DFT results

NiPtSi2 (Pmn2_1), under biaxial strain of -3.6% in the (010) plane, other dimensions fixed | PET-OMAD-S (machine-learned potential) | E(ε) − E(0): 46.64 meV atom⁻¹ | ⟨σ_∥⟩ (tension positive): -17.14 GPa
AlInO3 (C2/m), +4.5% uniaxial deformation along [001], cell otherwise fixed | MACE-MPA-0+D3(BJ) (machine-learned potential) | E(ε) − E(0): 19.75 meV atom⁻¹ | uniaxial stress (+ tensile, − compressive): 11.49 GPa
iridium(IV) oxide (P4_2/mnm), +2% [001] uniaxial strain | PET-OMAD-S (machine-learned potential) | E(ε) − E(0): 6.652 meV atom⁻¹ | uniaxial stress (+ tensile, − compressive): 9.984 GPa
SiGe (Cm), -3% [100] uniaxial strain | GGA-PBEsol | E(ε) − E(0): 10.62 meV atom⁻¹ | uniaxial stress (+ tensile, − compressive): -4.871 GPa